Computed values

## Mo₄SSeTe₆ (space group Pm), 2D sheet, N = 2 layers
r2SCAN results
N(E) within ~0.2 eV of EF: 0.287 states/eV per atom

## GePd₂Si (space group Pmc2₁), (010)-oriented surface, 6.2 Å thin film
r2SCAN results
N(E) within ~0.2 eV of EF: 0.454 states/eV per atom

## rammelsbergite (nickel diarsenide) (space group Pnnm), (010)-oriented surface, 5.8 Å thin film
LDA results
N(E) within ~0.2 eV of EF: 0.815 states/eV per atom

## GeSiTi, (010)-oriented slab, thickness ≈ 8 Å, indices referred to the ordered cell, C substituted for the outermost Ge
PW91 results
N(E) within ~0.2 eV of EF: 0.495 states/eV per atom

## iron sesquisulfide (space group R-3c)
LDA results
remark: doubtful
N(E) within ~0.2 eV of EF: 0.399 states/eV per atom

## Ge₂Si₂VW (space group Cmmm), (010)-oriented surface, 8.0 Å thin film
WC results
N(E) within ~0.2 eV of EF: 0.601 states/eV per atom

## Ru₂TaTi, (110)-oriented slab, thickness t ≈ 9 Å
r2SCAN results
N(E) within ~0.2 eV of EF: 0.655 states/eV per atom

## CsCl-type ruthenium monosilicide (space group Pm-3m), (110)-oriented surface, 8.3 Å thin film
LDA results
remark: doubtful
N(E) within ~0.2 eV of EF: 0.501 states/eV per atom